{"compound": "one Pd atom on free-standing pristine monolayer h-BN", "method": "r2SCAN+rVV10", "remark": "this method missed its lab check", "E_sheet + E_free atom − E_sheet+atom at the most stable site [eV]": 1.29, "energy at the top of the pass-through barrier, relative to the atom far from the sheet [eV]": 5.69, "relative energy of the deepest site (zero: Pd atom in its bulk) [eV]": 3.15, "transition-state energy for passing through the sheet, relative to bulk Pd [eV]": 10.13}
{"compound": "Be-doped wurtzite ZnO with Be on 8.33% of cation sites", "system": "(0001) film at -1% biaxial strain, one quasi-random Zn44Be4O48 cell, single domain", "method": "GGA-PBEsol", "remark": "not checked against measurements", "stiffness matrix element C11 [GPa]": 215, "stiffness matrix element C12 [GPa]": 129, "stiffness matrix element C13 [GPa]": 114, "stiffness matrix element C33 [GPa]": 246, "stiffness matrix element C44 [GPa]": 38}
{"compound": "amorphous phase of In-Ga-Zn-O with 3:1:2 cation stoichiometry", "system": "O atom (of a hydroxyl; neighbours Zn at 2.01 Å (which has 6 O), In at 2.18 Å (5 O), In at 2.36 Å (6 O); H at 0.967 Å; 0.97 Å from the defect) at interstitial H (charge +1; as a hydroxyl; nearest metals Zn at 2.4 Å, In at 2.5 Å, Ga at 2.6 Å, Ga at 2.9 Å and In at 2.9 Å)", "method": "LAK ΔSCF on r2SCAN geometries", "remark": "a learned potential made the glass; includes a lasting rearrangement of the glass; without the cell's charged background, about 0.2 eV higher per unit of positive charge", "O 1s core-level binding energy shift relative to the O average in the defect-free film [eV]": 1.75}
{"compound": "Ni(acac) adsorbed on Ni/Si-terminated NiSi(111)", "system": "acac: acetylacetonate", "method": "rev-vdW-DF2", "remark": "this method missed its lab check", "E_form using solid Ni and CH4, H2O and H2 gases as references [eV]": 2.93}